DFT results

| compound | system | theory | remark | reactive adsorption energy relative to the gas-phase molecule (negative = exothermic) [eV] |
|---|---|---|---|---|
| InMe3 adsorbed on GaN(0001), with three F for every four top Ga atoms | coverage 0.95 per nm², reacted: split into InC2H6 (on F and Ga) and CH3 (on Ga), 1 In-C bond opened | RPBE-D3//r2SCAN+rVV10 | not checked against measurements; the slab has an unscreened polarization field | -3.24 |